Computed values

Compound  System  Functional  Remark  Result
the reaction (CH3)2NNH2* → CH3N(CH2)NH2* + H* on Ru(0001)  -  r²SCAN+rVV10//rev-vdW-DF2  not checked against measurements  reaction energy with each species adsorbed separately -0.57 eV
elementary step CH3N(C)CH2CNCH3* + * → CH3N(C)CH2CNCH2* + H* on Co(0001)  -  RPBE//rev-vdW-DF2  not checked against measurements  reaction energy with each species adsorbed separately 0.68 eV
the reaction WF* → W* + F* on W(110)  -  RPBE//rev-vdW-DF2  this method puts whole depositions too far uphill  reaction energy with each species adsorbed separately 0.86 eV
dissociation of SiI2OC(CH3)(CHC(CH3)(O))* into acac* and SiI2* on Si-terminated IrSi(011) (b < a < c setting)  acac: acetylacetonate  rev-vdW-DF2  not checked against measurements  reaction energy with each species adsorbed separately 0.03 eV
the reaction cyclo[CH2CH2CH2CH2CH2]* → cyclo[CH2CH2CH2CH2CH]* + H* on Al-terminated Al3Ti(110)  -  RPBE//rev-vdW-DF2  not checked against measurements  reaction energy with each species adsorbed separately 0.87 eV
bare TiN(100)  reaction [C4H9S]* + HfCl4 → Cl* + [C4H9S]HfCl3 at a full inhibitor layer of butanethiol (bound by BuSH → C4H9S* + ½ H2; 5.6 per nm²), less one molecule per cell,, 1.78 nm² cell  optB88-vdW//r²SCAN+rVV10  not checked against measurements; other bonds change too; the reference layer relaxed to a lower form; the separated products may be too high  net reaction energy with reactants and products at infinite separation 1.20 eV
a-SiO2 with a surface OH coverage of 4.1 per nm²  reaction [C2H3O2]* + Hf(MeCp)2Me2 → Me* + [C2H3O2]Hf(MeCp)2Me (Hf(MeCp)2Me2 = dimethylbis(methylcyclopentadienyl)hafnium) at a full inhibitor layer of acetic acid (bound by AcOH + OH* → C2H3O2* + H2O; 3.4 per nm²), 1.45 nm² cell  rev-vdW-DF2//r²SCAN+rVV10  not checked against measurements; one patch of a glass that a learned potential made; the slab has a lower form  energy change of reaction from isolated reactants to adsorbed products -1.39 eV
elementary step BI3* + * → BI2* + I* on Cu(111)  -  rev-vdW-DF2  not checked against measurements  reaction energy with each species adsorbed separately -0.39 eV
the reaction SiI3* → SiI2* + I* on Si-terminated CoSi2(111)  -  r²SCAN+rVV10//rev-vdW-DF2  not checked against measurements  reaction energy with each species adsorbed separately -0.58 eV
elementary step CF3C(O)CCO* + * → CC(CF3)O* + CO* on Ir(211)  -  optB88-vdW//rev-vdW-DF2  not checked against measurements  reaction energy with each species adsorbed separately -1.20 eV
amorphous Si3N4 with 4.3×10¹⁴ cm⁻² NH2 and 4.3×10¹⁴ cm⁻² NH  reaction [CHO2]* + Mo(CO)6 → [CHO2]Mo(CO)5* + CO at a full inhibitor layer of HCOOH (bound by HCOOH + NH2* → CHO2* + NH3; 4.3 per nm²), 1.16 nm² cell  r²SCAN+rVV10  not checked against measurements; its edge-sharing tetrahedra may be unusually reactive; one patch of a glass that a learned potential made; the slab has a lower form  energy change of reaction from isolated reactants to adsorbed products 0.28 eV
hydroxylated α-Al2O3(0001), with 15.3 bridging OH per nm²  etch step *Al + *OH + HF(g) + NH3(g) → *Al-F + H2O(g) + NH3(g) (HF turning OH into H2O, with NH3 as the proton's relay), 1.37 nm² cell  HSE06-D3(BJ)//r²SCAN+rVV10  not checked against measurements; a surface atom is also pulled from its site  reaction energy ΔE = E(separated products) − E(separated reactants) 1.72 eV; ΔE_rxn (separated reactants → adsorbed products, before desorption) 0.15 eV
reaction Ta(N(CH3)2)3(NH)* → Ta(N(CH3)2)3* + NH* on N-terminated ε-TaN(10-11)  -  rev-vdW-DF2  this method puts whole depositions too far uphill  reaction energy with each species adsorbed separately 0.07 eV
the reaction SiHF* → SiH* + F* on Si/Ti-terminated C54-TiSi2(131) (axes a < b < c)  -  RPBE//rev-vdW-DF2  not checked against measurements  reaction energy with each species adsorbed separately -0.64 eV
bare Mo(110) surface  reaction MoO2Cl2 → MoO2Cl* + Cl* at a full inhibitor layer of methoxytrimethylsilane (bound by SiMe3(OMe) → SiC4H11O* + ½ H2; 2.6 per nm²), 1.54 nm² cell  optB88-vdW//r²SCAN+rVV10  not checked against measurements  energy change of reaction from isolated reactants to adsorbed products -4.55 eV
Mo(NH2)Br* dissociation to Mo(NH2)* and Br* on the Mo/N termination of β-Mo2N(001)  -  optB88-vdW//rev-vdW-DF2  this method puts whole depositions too far uphill; the program warned about an electronic state  reaction energy with each species adsorbed separately 0.52 eV
SiBr3N(CH3)2(a) → SiBr2N(CH3)2(a) + Br(a) on the Si-terminated (10-12) face of NbSi2  -  optB88-vdW//rev-vdW-DF2  not checked against measurements  reaction energy with each species adsorbed separately -1.60 eV
dissociation step *CHNCH2CH2N → *NCH2CH2N + *CH on the (110) facet of NiAl terminated by both Al and Ni  -  optB88-vdW//rev-vdW-DF2  not checked against measurements  reaction energy with each species adsorbed separately -0.20 eV
SiIOCH(CH2N(CH3)2)(CH3)* → SiOCH(CH2N(CH3)2)(CH3)* + I* on the Ni/Si-terminated NiSi(111) surface  -  optB88-vdW//rev-vdW-DF2  not checked against measurements  reaction energy with each species adsorbed separately -0.99 eV
SiH3F(a) → SiH2F(a) + H(a) on the Si-terminated (110) face of Mo5Si3  -  r²SCAN+rVV10//rev-vdW-DF2  not checked against measurements  reaction energy with each species adsorbed separately -0.70 eV
Si(111) covered by 1 ML H (one per top Si atom)  etch step (*Si)SiHCl2 + H(g) → *Si• + SiH2Cl2(g) (H• breaking the last Si-Si back bond), 1.15 nm² cell  r²SCAN+rVV10  not checked against measurements  reaction energy ΔE = E(separated products) − E(separated reactants) -0.94 eV; ΔE_rxn (separated reactants → adsorbed products, before desorption) -1.21 eV; desorption energy of the product molecule 0.27 eV
reaction Al(C2H5)(acac)* → Al(acac)* + C2H5* on Al/Sc-terminated Al3Sc(111)  acac: acetylacetonate  optB88-vdW//rev-vdW-DF2  this method puts whole depositions too far uphill  reaction energy with each species adsorbed separately 0.51 eV
the reaction AlH(CH3)2* → AlH(CH3)* + CH3* on Al-terminated γ-TiAl(110)  -  optB88-vdW//rev-vdW-DF2  this method puts whole depositions too far uphill  reaction energy with each species adsorbed separately 0.01 eV
H atom transfer from adsorbed CH3CHCH to the Si-terminated (112) surface of tetragonal WSi2, leaving CH2CHCH*  -  r²SCAN+rVV10//rev-vdW-DF2  not checked against measurements  reaction energy with each species adsorbed separately -0.56 eV
methylated silica glass (SiCOH) with three Si atoms per methyl group (simulation cell Si30C10O55H30)  reaction Si-O + HF → Si-F + H-O of one molecule with one Si-O bond, at one 1.64 Å bond picked for a low transition state, with the attacked Si bonded to 3 O and 1 C, and the leaving O to 2 Si at an angle of 124° to the bond  rev-vdW-DF2 on r²SCAN+rVV10 geometries  the same calculation in r2SCAN+rVV10 missed its lab check on reaction energies; the glass is a bond-switching model  ΔEr with respect to the isolated gas molecule and the empty glass host (exothermic if < 0) -0.35 eV
reaction Ta(CH3)* → Ta* + CH3* on Si-terminated TaSi2(10-12)  -  r²SCAN+rVV10//rev-vdW-DF2  this method puts whole depositions too far uphill  reaction energy with each species adsorbed separately 0.44 eV
the reaction SiIOH* → OH* + SiI* on Si-terminated tetragonal MoSi2(112)  -  rev-vdW-DF2  not checked against measurements; the surface itself rearranges  reaction energy with each species adsorbed separately -0.25 eV
SiH2F(a) → SiH2(a) + F(a) on the Si-terminated (111) face of NiSi2  -  RPBE//rev-vdW-DF2  not checked against measurements  reaction energy with each species adsorbed separately -0.04 eV
PtI2(ads) → PtI(ads) + I(ads) on Si-terminated PtSi(011) (axes b < a < c)  -  rev-vdW-DF2  this method puts whole depositions too far uphill  reaction energy with each species adsorbed separately -0.06 eV
reaction CH3C(CH2)C(CH3)CH3* → dmbd* + H* on Ru/Si-terminated CsCl-type RuSi(110)  dmbd: 2,3-dimethylbutadiene  optB88-vdW//rev-vdW-DF2  not checked against measurements  reaction energy with each species adsorbed separately 0.04 eV
AlCl4(a) → AlCl3(a) + Cl(a) on the Al-terminated (110) face of Al3Ta  -  RPBE//rev-vdW-DF2  this method puts whole depositions too far uphill  reaction energy with each species adsorbed separately -0.34 eV